Computed values

We ran r²SCAN on CaAg (Pm-3m) and found that its interband ε2 (3 eV) is 3.8 and its interband ε2 (5 eV) is 2.5.
When CsCl-type LaAg (Pm-3m) is calculated with r²SCAN, the states at the Fermi level per eV per atom of its element (La 5d) is 1.02, the states at the Fermi level per eV per atom of its element (La 4f) is 0.12 and the states at the Fermi level per eV per atom of its element (Ag 4d) is 0.065.